DFT results

When Si0.69Ti0.13B0.11Al0.07O1.91 glass is calculated with r2SCAN with HSE06's shift (remark: a learned potential made the glass), the computed Tauc gap is 4.778 eV and the refractive index at 633 nm is 1.578.
We ran r2SCAN with HSE06's shift on Si0.57Al0.34Y0.09O1.785 glass (remark: a learned potential made the glass) and found that its computed Tauc gap is 6.535 eV and its refractive index at 633 nm is 1.591.
We ran r2SCAN with HSE06's shift on Ga0.19Ge0.24Te0.57 glass (remark: a learned potential made the glass; this method failed a lab check: Tauc gap, between like materials) and found that its computed Tauc gap is 0.681 eV.
When Hf0.85Zr0.15Ox glass is calculated with r2SCAN with HSE06's shift (remark: a learned potential made the glass), the computed Tauc gap is 5.323 eV and the refractive index at 633 nm is 2.108.